First-principles data

Ag₂CuAl [P4/mmm, tetragonal] was studied in HISS, where its calculated band gap equals 0.00 eV. ordered Sn₀.₂₅Ge₀.₇₅O₂ [Immm, orthorhombic] was studied in PBEsol, where its highest zone-centre vibration of the computed cell equals 819.0 cm⁻¹ and its energy of mixing from GeO2 and SnO2 in the P42/mnm structure equals 37.81 meV/atom. Within r²SCAN, CoPdAgIn [Pmmm, orthorhombic] (lattice parameters set to PtPdAgIn values) is found to have a density of states within about 0.2 eV of the Fermi level of 0.394 states/eV per atom, a mean Fermi velocity of 5.891 10⁵ m/s, a spin polarisation near the Fermi level of -8.53 % and a largest spin moment on one atom of 1.957 μB. Within PBEsol, Na4Au2PSb [Amm2] (remark: doubtful: the gap is so narrow that the bands may be inverted) is found to have a mean electron effective mass of 0.15 electron masses. ilmenite-type NaMnCl₃ ((112̄0) in-plane biaxial strain of -1.5%) was studied in r²SCAN, where its lowest optical phonon at the zone centre (negative if imaginary) equals 87.34 cm⁻¹. Within r²SCAN+SOC, Pd₄CuGaAs [P4/mmm, tetragonal] is found to have a volume of 15.0 Å³ per atom. InGa₅Sb₆ [R3, rhombohedral] ((0001) in-plane biaxial strain of -1%) was studied in r²SCAN, where its volume equals 29.3 Å³ per atom. MgCdZnO₃ [P3m1, trigonal] was studied in mBJ, where its hole mass (harmonic mean over directions) equals 1.357 m_e. ScZnInO₄ [Imma, orthorhombic] was studied in r²SCAN, where its lowest optical phonon at the zone centre (negative if imaginary) equals 83.67 cm⁻¹, its mean lattice thermal conductivity at 300 K equals 15.20 W/(m K) and its mean lattice thermal conductivity at 300 K with a single isotope of each element equals 15.31 W/(m K). LiLaS₂ [P3̄m1, trigonal] was studied in PBEsol, where its shear modulus (Hill average) equals 12.13 GPa, its Young's modulus (Hill average) equals 32.88 GPa, its elastic constant C11 equals 91.20 GPa, its elastic constant C12 equals 30.40 GPa and its elastic constant C13 equals 6.86 GPa. Within r²SCAN, Al5P2As3 [C2] is found to have a volume of 21.9 Å³ per atom. BaPtSn₂Si [I4mm, tetragonal] was studied in MS1, where its formation energy equals -0.65 eV per atom. Hf₅Ta [P6̄2m, hexagonal] was studied in PET-OMat-S (machine-learned potential), where its lowest optical phonon at the zone centre (negative if imaginary) equals 61.56 cm⁻¹. BaO [P6₃/m, hexagonal] was studied in r²SCAN, where its volume equals 32.0 Å³ per atom. Mg₄GeSe₅ [I4/m, tetragonal] was studied in HSE06, where its mean electron effective mass equals 0.15 electron masses. Al₅N₂AsSb₂ [R3m, rhombohedral] was studied in HISS (remark: doubtful: it relaxed to a cell whose proportions differ from the given one's by over 8%), where its volume equals 19.3 Å³ per atom. gamma-GaSe [R3m] (+0.8% uniaxial strain along [1-100]) was studied in rev-vdW-DF2, where its energy relative to the unstrained cell equals 0.401 meV/atom and its uniaxial stress, positive in tension equals 0.649 GPa. ordered Mg₀.₂₅Cd₀.₅Zn₀.₂₅S [Pmm2, orthorhombic] was studied in PBEsol, where its mean electron effective mass equals 0.17 electron masses. Within PET-OMat-S (machine-learned potential), Pt7Au [Fm-3m] is found to have a formation energy of 0.02 eV per atom. TiPt₂Cu [I4/mmm, tetragonal] was studied in PET-OMAD-S (machine-learned potential), where its lowest optical phonon at the zone centre (negative if imaginary) equals 106.6 cm⁻¹. Within MACE-MPA-0+D3(BJ) (machine-learned potential), CaAl₂S₄ [R3̄m, rhombohedral] is found to have a lowest optical phonon at the zone centre (negative if imaginary) of 57.32 cm⁻¹. Within HISS+SOC, Sc₂BaSnO₆ [R3, rhombohedral] (lattice parameters set to Sc₂PbSnO₆ values) is found to have a calculated band gap of 5.53 eV. Within r²SCAN, Ca3SeSi3 [Cmmm] is found to have a density of 2.128 g/cm³, a mean distance to the nearest neighbour of 2.575 Å, a lattice constant a of 5.897 Å, a lattice constant b of 13.63 Å, a lattice constant c of 5.503 Å and a mean distance from Si to its nearest neighbour of 2.161 Å. LaNiSn [P4/nmm, tetragonal] was studied in optB88-vdW, where its density of states within about 0.2 eV of the Fermi level equals 0.692 states/eV per atom.